Simulation summary

r2SCAN+U predicts that SrMnF6 (R-3m) has a mean spins with what they induce (Mn) of 3 μB. r2SCAN+U predicts that orthorhombic RbFeF$_{3}$ (No. 65) has a mean spins with what they induce (Fe) of 4 μB. DFT-r2SCAN gives Ti4Nb4Al (Fmmm) a bulk modulus of 126 GPa. r2SCAN+U gives rhombohedral TlBi$_{2}$CrO$_{6}$ (No. 146) a sizes of spin moments (with spin-orbit coupling, Cr) of 2.45 μB and a net spin moment (with spin-orbit coupling) of 2.99 μB per formula unit.